Task: estimate the LDA result for 10H-zinc(II) sulfide.
Answer: calculated band gap 1.80 eV
Experimentally, ZnS (phase not stated) has a band gap of 3.7 eV (0 K).

Q: What does PBEsol give for Co2 Rh1 in C2/m?
A: The lattice constant a is 13.05 Å, the lattice constant b is 2.568 Å, the lattice constant c is 4.364 Å, the density is 10.55 g/cm³, the mean distance to the nearest neighbour is 2.467 Å and the β of the conventional cell is 108.1 °.

Q: What does PBE give for ordered Hf0.25Zr0.75O2 in Amm2 (uniaxial strain ε = +1.5% along [100])?
A: The mean electron effective mass is 0.83 m_e.

Task: estimate the r2SCAN result for Ca1 O6 Sr1 Ti2 in P4/mmm.
Answer: density 4.542 g/cm³, mean distance to the nearest neighbour 2.092 Å, lattice constant a 3.880 Å, lattice constant c 7.757 Å and mean distance from the Ti site to its 6 nearest neighbours 1.940 Å